DFT results

PBEsol on r²SCAN+rVV10 geometries gives a t-Hf0.5Zr0.5O2 (101) slab in vacuum (P42/nmc, 5 cation layers) (3 NH3 adsorbed on each side of the slab per 45 Å² cell, Hf and Zr on alternating planes, indexed to a 3.6 × 3.6 × 5.2 Å bulk cell) (remark: not checked against measurements; it may have no barrier to the lower form; only metastable) an E_surf (mean of both faces, relative to the crystal and free NH3 at 0 K) of 0.23 J/m².